DFT results

| Crystal | Symmetry | Functional | Remark | Result |
|---|---|---|---|---|
| Sr2MnInSe5 | Cmc21 | r2SCAN+rVV10 | - | μ$_{0M}$ 0.20 T; P(E$_F$) 100 % |
| Rh2ZnAl8 | C2/m | DFT (r2SCAN) | - | elastic constant C$_{44}$ 60.1 GPa; elastic constant C$_{55}$ 78.5 GPa; elastic constant C$_{66}$ 51.8 GPa; elastic constant C$_{15}$ 6.9 GPa; elastic constant C$_{25}$ -7.0 GPa; elastic constant C$_{35}$ 6.1 GPa |
| In$_5$S$_7$ | C2/m | DFT (r2SCAN) | - | interband ε$_2$ at 0.5 eV 1.3; interband ε$_2$ at 0.75 eV 2.1; interband ε$_2$ at 1 eV 2.8; interband ε$_2$ at 1.25 eV 3.1; interband ε$_2$ at 1.5 eV 1.0; interband ε$_2$ at 2 eV 2.7 |
| CaY$_2$Ge$_4$O$_{12}$ | Cmme | DFT (r2SCAN) | - | effective mass of electrons 0.45 m_0 |
| Co(H$_2$PO$_4$)$_2$·2H$_2$O | P2$_1$/c | r2SCAN+U+rVV10 | - | average Co Bader charge 1.51 e; average H Bader charge 0.66 e; average P Bader charge 3.88 e; average O Bader charge -1.46 e |
| CoCuZnGa | P4mm | DFT (r2SCAN) | - | average Co Bader charge -0.24 e; average Cu Bader charge -0.17 e; average Zn Bader charge 0.18 e; average Ga Bader charge 0.23 e |
| C$_{14}$H$_{20}$O$_6$ | P$\bar{1}$ | r2SCAN+rVV10 | - | elastic constant C$_{45}$ -0.7 GPa; elastic constant C$_{46}$ -1.7 GPa; elastic constant C$_{56}$ 1.1 GPa |
| Rb$_2$KVCl$_6$ | C2/m | r2SCAN+U+rVV10 | - | depth of the opposite-spin VBM below the overall VBM 0.92 eV; opposite-spin conduction band edge above the CBM 1.18 eV |
| Ti$_4$CrPd$_3$ | P4/mmm | DFT (r2SCAN) | - | CIE L* 76; CIELAB a* (+ red, − green) 3; b* 3; colour coordinate C* (CIELAB) 4 |
| Co2GaGe2 | C2/c | DFT (r2SCAN) | - | net magnetization 0.00 μB/atom |
| NaCr(CO$_3$)$_2$ | R$\bar{3}$ | r2SCAN+U | - | calculated direct gap E$_g$^dir 3.39 eV |
| BTe | R$\bar{3}$m | r2SCAN+rVV10 | - | smallest boron–boron separation d$_{min}$ 1.68 Å; nearest-neighbour bond length d(B–Te) 2.30 Å |
| La$_8$Co$_3$Pt | P1 | DFT (r2SCAN) | - | shear modulus μ 12.2 GPa; modulus of elasticity 32.6 GPa; Poisson's ratio σ 0.34; density ρ 7.20 g/cm³; bulk modulus (K) 32.7 GPa; universal anisotropy 1.2 |
| C40 TaSi2 | P6222 | DFT (r2SCAN) | - | interband ε$_2$ at 0.5 eV 43; interband ε$_2$ at 0.75 eV 12; interband ε$_2$ at 1 eV 8.5; interband ε$_2$ at 1.25 eV 13; interband ε$_2$ at 1.5 eV 19; interband ε$_2$ at 2 eV 15 |
| TiWB$_4$ | Immm | DFT (r2SCAN) | - | interband ε$_2$ at 0.5 eV 66; interband ε$_2$ at 0.75 eV 84; interband ε$_2$ at 1 eV 54; interband ε$_2$ at 1.25 eV 35; interband ε$_2$ at 1.5 eV 26; interband ε$_2$ at 2 eV 20 |
| CsLiSeO$_4$ | P31c | DFT (r2SCAN) | - | average QTAIM atomic volume of Cs 35.3 Å3; average QTAIM atomic volume of Li 3.2 Å3; average QTAIM atomic volume of Se 8.3 Å3; average QTAIM atomic volume of O 18.4 Å3 |
| LaF$_3$ | Pmmn | r2SCAN shifted to the HSE06 gap | - | direct absorption edge (α = 1 μm⁻¹) 9.13 eV; calculated excess of the optical onset over the energy gap 0.34 eV; direct absorption edge (α = 10 μm⁻¹) 9.34 eV; α at 589 nm (direct transitions only) 0.00 per μm; photovoltaic efficiency limit of a 0.5 μm film from direct optical transitions 0.0 % |
| Nd$_3$Cu$_3$Sb$_4$ | I$\bar{4}$3d | DFT (r2SCAN) | 4f levels left out | hull distance 0.0 meV per atom; density ρ 7.96 g/cm³; heat of formation with spin-orbit effects included -0.884 eV/atom |
| C6H5NO5S | P-1 | r2SCAN+rVV10 | - | average QTAIM atomic volume of C 9.0 Å3; average QTAIM atomic volume of H 4.0 Å3; average QTAIM atomic volume of O 17.0 Å3; average QTAIM atomic volume of N 12.4 Å3; average QTAIM atomic volume of S 4.9 Å3 |
| La$_8$As$_3$NTe$_4$ | R$\bar{3}$m | r2SCAN+rVV10 | - | orbital-resolved DOS at E$_F$ for La 5d (eV⁻¹ per La atom) 0.64; orbital-resolved DOS at E$_F$ for La 4f (eV⁻¹ per La atom) 0.084; orbital-resolved DOS at E$_F$ for As 4s (eV⁻¹ per As atom) 0.002; orbital-resolved DOS at E$_F$ for As 4p (eV⁻¹ per As atom) 0.060; orbital-resolved DOS at E$_F$ for N 2p (eV⁻¹ per N atom) 0.035; orbital-resolved DOS at E$_F$ for Te 5s (eV⁻¹ per Te atom) 0.002 |
| Sc$_3$AuC | P$\bar{6}$ | DFT (r2SCAN) | - | σ$_{abs}$/V for a small spherical nanoparticle in water at λ = 400–700 nm 19 μm²/μm³; σ$_{abs}$/V for a small spherical nanoparticle in water at λ = 700–1350 nm 6.1 μm²/μm³ |
| Mg$_3$Pd$_4$Al$_2$ | P$\bar{3}$m1 | DFT (r2SCAN) | - | reflectance at a wavelength of 450 nm 31 %; reflectance at a wavelength of 550 nm 57 %; reflectance at a wavelength of 633 nm 73 %; reflectance at a wavelength of 650 nm 75 % |
| La$_4$Zn$_2$N | C2/m | DFT (r2SCAN) | - | N quadrupolar coupling constant C$_Q$ (absolute value) 0.335 MHz; highest nuclear quadrupole resonance frequency of nitrogen 0.297 MHz |
| YbLuRh$_4$ | F$\bar{4}$3m | DFT (r2SCAN) | - | density of states at the Fermi level with spin-orbit coupling 2.02 per eV per atom |